First-principles data

| Crystal | System | Theory | Remark | Result |
|---|---|---|---|---|
| H-Ge(111) surface with each top Ge atom singly terminated | etch step (*Ge)GeF3 + HF(g) + NH3(g) → *GeH + GeF4(g) + NH3(g) (HF breaking the last Ge-Ge back bond, with NH3 as the proton's relay; once the site has reacted with 2 HF), 1.25 nm² slab model | rev-vdW-DF2//r2SCAN+rVV10 | not checked against measurements; may include the relief of strain in an etched pit | reaction energy (from the separated reactants to the separated products) 0.34 eV; reaction energy (from the separated reactants to the adsorbed products, before desorption) -0.09 eV; desorption energy of both gaseous products 0.43 eV |
| the reaction HfCpNCl* → HfNCl* + (Cp)* on Hf/N-terminated HfN(100) | - | r2SCAN+rVV10//rev-vdW-DF2 | this method puts whole depositions too far uphill | reaction energy (each species adsorbed separately) 0.44 eV |
| the reaction SiHBr3* → SiHBr2* + Br* on Mo/Si-terminated tetragonal MoSi2(110) | - | r2SCAN+rVV10//rev-vdW-DF2 | not checked against measurements | reaction energy (each species adsorbed separately) -0.39 eV |
| otherwise clean Si(001)-2×1, with its top three layers of Ge | reaction Cl* + H* → HCl(g) (recombinative desorption) at the two atoms of one dimer (Ge-Cl and Ge-H), 2.36 nm² cell | RPBE//r2SCAN+rVV10 | not checked against measurements | reaction energy (to the adsorbed products, before desorption) 1.26 eV; desorption energy of the gaseous product -0.04 eV |
| reaction CpZrCl3* + Al(CH3)2Cl* → CpZrCl2* + Al(CH3)2Cl2* on the Al-terminated ZrAl3(110) surface (D0_23 structure) | - | optB88-vdW//rev-vdW-DF2 | this method puts whole depositions too far uphill | reaction energy (each species adsorbed separately) -0.22 eV |
| hydroxylated m-ZrO2(001) slab carrying 7.5 bridging OH groups per square nanometre | reaction O-H* + O-Ta(NMe2)4* → (O)2Ta(NMe2)3* + HNMe2 (later ligand exchange; following O-H* + Ta(NMe2)5 → O-Ta(NMe2)4* + HNMe2; the grafted Ta is bonded to two O of the surface), lateral cell size 1.07 nm² | rev-vdW-DF2//r2SCAN+rVV10 | not checked against measurements | reaction energy (to the separated products, at the best site found) 0.52 eV; reaction energy (to the adsorbed products, before desorption) -0.54 eV |
| OH/H-terminated Si(100)-(2×1) (one of each per dimer, all OH on the same side of the dimer row) | reaction O-H* + Zr(NMe2)4 → O-Zr(NMe2)3* + HNMe2 (first ligand exchange), lateral cell size 1.18 nm² | RPBE//r2SCAN+rVV10 | not checked against measurements; other bonds change too | reaction energy (from the separated reactants to the separated products) -0.83 eV; reaction energy (from the separated reactants to the adsorbed products, before desorption) -0.96 eV; desorption energy of the gaseous product 0.13 eV |
| hydrogenated amorphous silicon carbide (SiC:H) with 42% H (modelled as Si40C44H60) | reaction Si-Si + CH3OH → Si-OCH3 + H-Si of one molecule with one Si-Si bond, lowest found in a search over such bonds | PBE0-D3(BJ) on r2SCAN+rVV10 geometries | the same calculation in r2SCAN+rVV10 missed its lab check on reaction energies; the glass is a bond-switching model | reaction energy (from the free gas and the empty glass, negative if favourable) -0.43 eV |
| otherwise H-saturated diamond(001)-2×1 slab | reaction NH2* → NH* + H* (decomposition of an adsorbed fragment; the group's H moves to a surface C atom that is bonded to its site) at the two atoms of one dimer (C-NH2 and bare C), lateral cell area of 1.01 nm² | RPBE//r2SCAN+rVV10 | not checked against measurements | reaction energy -0.31 eV |
| elementary step CH3CH2CH2CH2* → CH3CH2CH2CH* + H* at the Al/Ru-terminated (110) surface of RuAl | - | optB88-vdW//rev-vdW-DF2 | not checked against measurements | reaction energy (each species adsorbed separately) -0.25 eV |
| reaction SiH2Cl2* → SiH2Cl* + Cl* on Si-terminated MnP-type RhSi(011) (axes b < a < c) precovered with 4.4 PF3 per nm² | lateral cell area: 1.58 nm² | rev-vdW-DF2 | not checked against measurements | reaction energy (each species adsorbed separately) -0.43 eV |
| reaction Mo(CH3NCH2)(N(CH3)2)* → Mo(N(CH3)2)* + CH3NCH2* on Si-terminated Mo3Si(110) precovered with 14.8 Si per nm² | lateral cell area: 1.35 nm² | RPBE//rev-vdW-DF2 | this method puts whole depositions too far uphill; the surface itself rearranges; the layer has a lower arrangement that the search missed | reaction energy (each species adsorbed separately) -0.94 eV |
| hydroxylated wurtzite ZnO(0001) surface with a bridging OH density of 5.6 nm⁻² | reaction OH* + tBuOH → OtBu* + H2O (surface group's replacement), lateral cell area of 1.08 nm² | HSE06-D3(BJ)//r2SCAN+rVV10 | not checked against measurements; the polar slab has an unscreened field; the product isn't quite the equation's | reaction energy (from the separated reactants to the separated products) -0.05 eV; reaction energy (from the separated reactants to the adsorbed products, before desorption) -1.34 eV; desorption energy of the gaseous product 1.29 eV |
| α-cristobalite SiO2(101) surface with 4.9 single silanol groups/nm² | reaction O-Si(OEt)3* + OH → O-Si(OEt)2(OCHMe)* + H2O (hydrogen abstraction by a radical; following O-H* + Si(OEt)4 → O-Si(OEt)3* + EtOH; the grafted Si is bonded to one O of the surface), lateral cell size 1.63 nm² | HSE06-D3(BJ)//r2SCAN+rVV10 with a CCSD(T) cluster correction | not checked against measurements | reaction energy (from the separated reactants to the separated products) -0.83 eV; reaction energy (from the separated reactants to the adsorbed products, before desorption) -1.45 eV; desorption energy of the gaseous product 0.62 eV |
| cyclo[CCHCHCHCH]* → CHCHCHCHC* on the Si-terminated (110) slab of Mo5Si3 | - | r2SCAN+rVV10//rev-vdW-DF2 | not checked against measurements | reaction energy (each species adsorbed separately) 0.04 eV |
| splitting of surface-bound CCHCHCHCC into surface-bound CCCHCHCC and one hydrogen adatom on the silicon/titanium-terminated (131) face of C54 TiSi2 (a-axis shortest, c-axis longest) | - | r2SCAN+rVV10//rev-vdW-DF2 | not checked against measurements | reaction energy (each species adsorbed separately) 0.43 eV |
| elementary step *SiClCH2CHCH2 → *SiCH2CHCH2 + *Cl on the Ni/Si-terminated (010) facet of NiSi in the cell setting with b < a < c | - | r2SCAN+rVV10//rev-vdW-DF2 | not checked against measurements | reaction energy (each species adsorbed separately) 0.01 eV |
| the reaction Al(CH3CH(CH2)CH3)(EtCp)* → Al(EtCp)* + CH3CH(CH2)CH3* on Al-terminated Ni2Al3(10-11) | - | rev-vdW-DF2 | this method puts whole depositions too far uphill; an adsorbate's ring lies on the surface, and has nearly left its metal | reaction energy (each species adsorbed separately) -0.36 eV |
| dissociation of adsorbed HCOO into adsorbed CO2 and H on Rh(100) | - | RPBE//rev-vdW-DF2 | not checked against measurements | reaction energy (each species adsorbed separately) 0.28 eV |
| pristine GaAs(110) surface | reaction Si2Cl6 → SiCl3* + SiCl3* (dissociative adsorption; SiCl3 = trichlorosilyl), lateral cell area of 1.35 nm² | RPBE//r2SCAN+rVV10 | not checked against measurements | reaction energy (from the separated reactants to the product) 0.41 eV |
| non-crystalline SnO2 | reaction Sn-O + HCl → Sn-Cl + H-O of one molecule with one Sn-O bond, one typical bond, r = 2.22 Å, θ(Sn–O–Sn) = 113°/139° to it, nearest neighbors of attacked Sn: 7 O, of leaving O: 3 Sn | PBE0-D3(BJ) on r2SCAN+rVV10 geometries | the same calculation in r2SCAN+rVV10 missed its lab check on reaction energies; a learned potential made the glass; other bonds change too; the search is unsure in glasses with a metal; the molecule falls apart with no barrier; the attacked bond doesn't fully break | reaction energy (from the free gas and the empty glass, negative if favourable) 2.08 eV |
| carbon-depositing step CH3C(C)(CH2)NH2* → CH3C(CH2)NH2* + C* on the (111) face of platinum | - | rev-vdW-DF2 | not checked against measurements | reaction energy (each species adsorbed separately) -0.49 eV |
| non-crystalline LaAlO3 | reaction La-O + CH3OH → La-OCH3 + H-O of one molecule with one La-O bond, a single bond of length 2.79 Å selected for low TS energy, target La bound to 6 O, departing O bound to 4 La at 87°, 127° and 130° from the bond | rev-vdW-DF2 on r2SCAN+rVV10 geometries | the same calculation in r2SCAN+rVV10 missed its lab check on reaction energies; a learned potential made the glass; other bonds change too; the search is unsure in glasses with a metal; the molecule falls apart with no barrier; the attacked bond doesn't fully break | reaction energy (from the free gas and the empty glass, negative if favourable) -0.72 eV |
| dissociation of SiF3I* into SiF2I* and F* on the Si-terminated HfSi(210) surface (lattice parameters b < c < a) | - | rev-vdW-DF2 | not checked against measurements | reaction energy (each species adsorbed separately) -1.49 eV |